transition state for gas-phase ligand exchange between NbI5 and SiCl4 to give NbClI4 and SiCl3I, singlet PES / ωB97X-D3(BJ) / bond-breaking Nb···I distance: 2.82 Å / Mayer bond order for the Nb-I bond being cleaved: 0.77 / bond-breaking Si···Cl distance: 2.26 Å / Mayer bond order for the Si-Cl bond being cleaved: 0.75 / Nb···Cl separation in the nascent bond: 2.61 Å / Mayer bond index for the forming Nb-Cl bond: 0.56